Calculated properties

amorphous InGaO_x (In/Ga = 3/1), In atom (bonded to 4 O and 1 H; to 5 O without the defect; 1.97 Å from the defect) at an O vacancy holding one H (charge -1; as H on metal; the missing O was bonded to 3 In and 1 Ga; nearest metals In at 2.1 Å, In at 2.2 Å, Ga at 2.5 Å, In at 2.7 Å and In at 3.6 Å)
functional: r2SCAN meta-GGA
remark: not checked against measurements; a learned potential made the glass; it may ionize in a larger cell; metals trap two of the electrons, and in HSE06 such forms are almost never as stable as charge +1; without the cell's charged background, about 0.2 eV higher per unit of positive charge; with the core hole its sign may differ
In 1s binding energy shift in the initial-state approximation, relative to the In mean in the pristine film: 0.05 eV
initial-state indium 1s core-electron binding energy minus that of the same atom without the defect: 0.32 eV

amorphous InGaZnO4, In atom (with a share of the trapped electrons; neighbours O at 2.17, 2.18, 2.23 and 2.28 Å; nearest metal In at 2.90 Å; 1.86 Å from the defect) at an O vacancy holding one H (charge -1; as H on metal; the missing O was bonded to 2 In and 1 Zn; nearest metals In at 1.8 Å, In at 1.9 Å, Zn at 2.2 Å, Ga at 2.8 Å and Ga at 3.0 Å)
functional: r2SCAN meta-GGA
remark: not checked against measurements; a learned potential made the glass; the structure isn't a minimum in HSE06; it may ionize in a larger cell; metals trap two of the electrons, and in HSE06 such forms are almost never as stable as charge +1; without the cell's charged background, about 0.2 eV higher per unit of positive charge; with the core hole its sign may differ
In 1s binding energy shift in the initial-state approximation, relative to the In mean in the pristine film: 0.18 eV
initial-state indium 1s core-electron binding energy minus that of the same atom without the defect: 0.46 eV

amorphous In-Zn oxide (In:Zn = 5:1), In atom (neighbours O at 2.11, 2.15, 2.15 and 2.27 Å; H at 1.83 Å; nearest metal Zn at 3.12 Å; 1.83 Å from the defect) at an O vacancy holding one H (charge +1; as H on metal; the missing O was bonded to 3 In; nearest metals In at 2.0 Å, In at 2.3 Å, In at 2.3 Å, Zn at 3.0 Å and In at 3.4 Å)
functional: r2SCAN meta-GGA
remark: not checked against measurements; a learned potential made the glass; without the cell's charged background, about 0.2 eV higher per unit of positive charge; with the core hole its sign may differ
In 1s binding energy shift in the initial-state approximation, relative to the In mean in the pristine film: 0.55 eV
initial-state indium 1s core-electron binding energy minus that of the same atom without the defect: 0.49 eV

amorphous InGaZnO_x (In/Ga/Zn molar ratio 2/1/3), In atom (neighbours O at 2.08, 2.09, 2.11, 2.19 and 2.21 Å; nearest metal Zn at 2.94 Å), quenched structure 7, no defects
functional: r2SCAN meta-GGA
remark: not checked against measurements; a learned potential made the glass
In 1s binding energy shift in the initial-state approximation, relative to the In mean in the pristine film: -0.32 eV

amorphous InGaO_x (In/Ga = 1/2), In atom (bonded to 6 O; 3.71 Å from the defect) at interstitial H (charge +1; as a hydroxyl; nearest metals Ga at 2.3 Å, In at 2.4 Å, In at 2.6 Å, Ga at 2.7 Å and In at 2.9 Å)
functional: r2SCAN meta-GGA
remark: not checked against measurements; a learned potential made the glass; without the cell's charged background, about 0.2 eV higher per unit of positive charge; with the core hole its sign may differ
In 1s binding energy shift in the initial-state approximation, relative to the In mean in the pristine film: 0.07 eV
initial-state indium 1s core-electron binding energy minus that of the same atom without the defect: 0.07 eV

amorphous In-Ga-Zn oxide (In:Ga:Zn = 3:1:1), In atom (neighbours O at 2.09, 2.10, 2.28 and 2.29 Å; H at 1.91 Å; nearest metal Ga at 3.19 Å; 1.91 Å from the defect) at an O vacancy holding one H (charge +1; as H on metal; the missing O was bonded to 4 In; nearest metals In at 2.1 Å, In at 2.2 Å, In at 2.6 Å, In at 2.6 Å and In at 3.7 Å)
functional: r2SCAN meta-GGA
remark: not checked against measurements; a learned potential made the glass; without the cell's charged background, about 0.2 eV higher per unit of positive charge; with the core hole its sign may differ
In 1s binding energy shift in the initial-state approximation, relative to the In mean in the pristine film: 0.78 eV
initial-state indium 1s core-electron binding energy minus that of the same atom without the defect: 0.33 eV

In2O3 in the amorphous state, In atom (bonded to 6 O; 2.89 Å from the defect) at interstitial H (charge -1; as a hydroxyl; nearest metals In at 2.6 Å, In at 2.7 Å, In at 2.7 Å, In at 2.9 Å and In at 2.9 Å)
functional: r2SCAN meta-GGA
remark: not checked against measurements; a learned potential made the glass; metals trap two of the electrons, and in HSE06 such forms are almost never as stable as charge +1; includes a lasting rearrangement of the glass; without the cell's charged background, about 0.2 eV higher per unit of positive charge; with the core hole its sign may differ
In 1s binding energy shift in the initial-state approximation, relative to the In mean in the pristine film: 0.01 eV
initial-state indium 1s core-electron binding energy minus that of the same atom without the defect: -0.11 eV

amorphous In-Ga-Zn oxide (In:Ga:Zn = 4:1:1), In atom (bonded to 6 O; 3.26 Å from the defect) at interstitial H (charge -1; as a hydroxyl; nearest metals Ga at 2.4 Å, In at 2.7 Å, In at 2.7 Å, In at 2.9 Å and In at 3.1 Å)
functional: r2SCAN meta-GGA
remark: not checked against measurements; a learned potential made the glass; metals trap two of the electrons, and in HSE06 such forms are almost never as stable as charge +1; includes a lasting rearrangement of the glass; without the cell's charged background, about 0.2 eV higher per unit of positive charge; with the core hole its sign may differ
In 1s binding energy shift in the initial-state approximation, relative to the In mean in the pristine film: 0.06 eV
initial-state indium 1s core-electron binding energy minus that of the same atom without the defect: 0.20 eV